Simulation summary

Compound  System  Method  Remark  Energy relative to the polar o-phase (Pca2_1) [meV per formula unit]
tetragonal (P42/nmc) phase of ZrO₂ doped with Lu on 18.8% of cation sites, with 4.69% of the O sites vacant for charge compensation  unstressed, disorder represented by a single Zr₂₆Lu₆O₆₁ quasirandom cell  r2SCAN+rVV10  this method missed its lab check; the polar phase is strongly distorted; nearer to cubic than to tetragonal  -63.3
P21/c monoclinic phase of ZrO₂ with Er dopants at 12.5% of cation sites and charge-neutralizing O vacancies at 3.12% of sites  unstressed, disorder represented by a single Zr₂₈Er₄O₆₂ quasirandom cell  HSE06 on r2SCAN+rVV10 geometries  not checked against measurements; a more distorted form of the stress-free polar phase is lower  -55.1
antipolar orthorhombic (Pbca) Hf0.5Zr0.5O2 with Ge on 18.8% of the cation sites  stress-free, one quasi-random Hf13Zr13Ge6O64 cell  GGA-PBEsol  not checked against measurements; the polar phase is strongly distorted  61.4
centrosymmetric orthorhombic (Pbcn) HfO₂ with C dopants on 3.12% of the metal sites  unstressed, disorder represented by a single Hf₃₁CO₆₄ quasirandom cell  HSE06 on r2SCAN+rVV10 geometries  not checked against measurements  29.8
Ge-doped monoclinic Hf₀.₅Zr₀.₅O₂ (P21/c) with 6.25% of cation sites doped and uncompensated O vacancies on 3.12% of O sites  unstressed, disorder represented by a single Hf₁₅Zr₁₅Ge₂O₆₂ quasirandom cell  HSE06 on r2SCAN+rVV10 geometries  not checked against measurements  -43.9
tetragonal (P42/nmc) HfO₂ doped with Sn on 6.25% of the cation sites, plus uncompensated vacancies on 3.12% of the O sites  unstressed, disorder represented by a single Hf₃₀Sn₂O₆₂ quasirandom cell  r²SCAN  the same calculation in r2SCAN+rVV10 missed its lab check  47.2
tetragonal (P42/nmc) phase of HfO₂ doped with Nd on 12.5% of cation sites, with 3.12% of the O sites vacant for charge compensation  unstressed, disorder represented by a single Hf₂₈Nd₄O₆₂ quasirandom cell  HSE06 on r2SCAN+rVV10 geometries  the same calculation in r2SCAN+rVV10 missed its lab check; the polar phase is strongly distorted; the tetragonal cell is distorted, and is tetragonal only on average  -8.9
Te-doped t-ZrO₂ (P42/nmc, 12.5% Te on cation sites)  unstressed, disorder represented by a single Zr₂₈Te₄O₆₄ quasirandom cell  r2SCAN+rVV10  this method missed its lab check  63.9
non-polar Pbcn phase of ZrO₂ with 12.5% of the cations replaced by Sc and 12.5% by Ta  unstressed, disorder represented by a single Zr₂₄Sc₄Ta₄O₆₄ quasirandom cell  HSE06 on r2SCAN+rVV10 geometries  not checked against measurements  0.5
(Gd,Si):Hf₀.₅Zr₀.₅O₂, tetragonal P42/nmc, 12.5% Gd plus 6.25% Si cation-site substitution with compensating vacancies on 3.12% of O sites  unstressed, disorder represented by a single Hf₁₃Zr₁₃Gd₄Si₂O₆₂ quasirandom cell  r²SCAN  the same calculation in r2SCAN+rVV10 missed its lab check; a more distorted form of the stress-free polar phase is lower; the tetragonal cell is distorted, and is tetragonal only on average  -54.1
tetragonal (P42/nmc) phase of HfO₂ doped with Y on 12.5% of cation sites, with 3.12% of the O sites vacant for charge compensation  unstressed, disorder represented by a single Hf₂₈Y₄O₆₂ quasirandom cell  r2SCAN+rVV10  this method missed its lab check; the tetragonal cell is distorted, and is tetragonal only on average  -9.9
Te-doped t-Hf₀.₅Zr₀.₅O₂ (P42/nmc, 6.25% Te on cation sites)  unstressed, disorder represented by a single Hf₁₅Zr₁₅Te₂O₆₄ quasirandom cell  HSE06 on r2SCAN+rVV10 geometries  the same calculation in r2SCAN+rVV10 missed its lab check  66.7
undoped tetragonal HfO₂ (P42/nmc) with charge-uncompensated vacancies on 3.12% of O sites  unstrained Hf₃₂O₆₂ supercell  LDA  the same calculation in r2SCAN+rVV10 missed its lab check  61.9
Ge-doped monoclinic ZrO₂ (P21/c) with 3.12% of cation sites doped and uncompensated O vacancies on 3.12% of O sites  unstressed, disorder represented by a single Zr₃₁GeO₆₂ quasirandom cell  GGA-PBEsol  not checked against measurements  -40.6
antipolar Pbca phase of ZrO₂ with Sc and Ta substituted on 6.25% and 6.25% of the cation sites, respectively  unstressed, disorder represented by a single Zr₂₈Sc₂Ta₂O₆₄ quasirandom cell  GGA-PBEsol  not checked against measurements  -10.4
Yb-doped antipolar orthorhombic Pbca HfO₂ with 12.5% Yb on the cation sites and 3.12% charge-compensating O vacancies on the O sites  unstressed, disorder represented by a single Hf₂₈Yb₄O₆₂ quasirandom cell  LDA  not checked against measurements  -3.4